Computed values

When manganese platinum antimonide (MnPtSb) (space group F-43m) is calculated with r2SCAN, the Mn RMS displacement per axis at 0 K is 0.045 Å, the Pt RMS displacement per axis at 0 K is 0.032 Å and the Sb RMS displacement per axis at 0 K is 0.034 Å. We ran r2SCAN on silver magnesium zinc fluoride (AgMgZnF6) (space group C2/c) and found that its Ag RMS displacement per axis at 0 K is 0.038 Å, its Mg RMS displacement per axis at 0 K is 0.052 Å, its Zn RMS displacement per axis at 0 K is 0.044 Å and its F RMS displacement per axis at 0 K is 0.064 Å. We ran r2SCAN on L12 Pd3V and found that its V RMS displacement per axis at 0 K is 0.045 Å and its Pd RMS displacement per axis at 0 K is 0.036 Å. When rubidium indium sulfide (Rb4In2S5) (space group P-1) is calculated with r2SCAN+rVV10, the Rb RMS displacement per axis at 0 K is 0.060 Å, the In RMS displacement per axis at 0 K is 0.043 Å and the S RMS displacement per axis at 0 K is 0.063 Å.